DFT results

Compound; System; Functional; Remark; Shortest distance from the molecule's Hf to an inhibitor's O [Å]; Height of the precursor's Hf above the undisturbed layer's top heavy atom [Å]; Net Bader charge of the adsorbed molecule [e]
amorphous HfO₂ film surface with an areal OH density of 6.7/nm²; "tetrakis(dimethylamido)hafnium adsorbed on a full inhibitor layer of acetic acid (bound by AcOH + OH* → C2H3O2* + H2O; 6.7 per nm²), less one molecule per cell,, 1.19 nm² supercell"; r2SCAN+rVV10; one patch of a glass that a learned potential made; 2.23; 0.6; 0.03